LaScAu$_4$In$_2$ (R-3m), point defect Ag$_{\mathrm{Au}}$ (14-fold site), 1 out of 16
functional: PET-OMat-S (machine-learned potential)
ΔE$_{sub}$: 0.6 eV

SnGe5SeTe5 (P1), Ga substituting for Ge (site 4 of 5), 1 in 10
functional: SevenNet-0 (machine-learned potential)
ΔE$_{sub}$: -0.1 eV